Computed values

When the gas-phase reaction BeF2 → BeF + F is calculated with a collision-limit estimate on r2SCAN-D4//PBE0-D3(BJ) (remark: not checked against measurements), the log10 of an upper bound on the high-pressure rate constant in s⁻¹ (200 °C) is -57.3, the log10 of an upper bound on the high-pressure rate constant in s⁻¹ (300 °C) is -44.4 and the log10 of an upper bound on the high-pressure rate constant in s⁻¹ (400 °C) is -35.2.
We ran a collision-limit estimate on CCSD(T)//PBE0-D3(BJ) on the gas-phase reaction InH3(NMe3) → InH3 + NMe3 (remark: not checked against measurements) and found that its log10 of an upper bound on the high-pressure rate constant in s⁻¹ (200 °C) is 6.7, its log10 of an upper bound on the high-pressure rate constant in s⁻¹ (300 °C) is 8.5 and its log10 of an upper bound on the high-pressure rate constant in s⁻¹ (400 °C) is 9.7.
We ran a collision-limit estimate on r2SCAN-D4//PBE0-D3(BJ) on the gas-phase reaction Hf(MeCp)(OEt)3 → Hf(MeCp)(OEt)2 + OEt (remark: not checked against measurements) and found that its log10 of an upper bound on the high-pressure rate constant in s⁻¹ (200 °C) is -28.7, its log10 of an upper bound on the high-pressure rate constant in s⁻¹ (300 °C) is -20.1 and its log10 of an upper bound on the high-pressure rate constant in s⁻¹ (400 °C) is -14.1.
When the gas-phase reaction BCl2(OiPr) → BCl(OiPr) + Cl is calculated with a collision-limit estimate on CCSD(T)//PBE0-D3(BJ) (remark: not checked against measurements), the log10 of an upper bound on the high-pressure rate constant in s⁻¹ (200 °C) is -37.4, the log10 of an upper bound on the high-pressure rate constant in s⁻¹ (300 °C) is -27.9 and the log10 of an upper bound on the high-pressure rate constant in s⁻¹ (400 °C) is -21.2.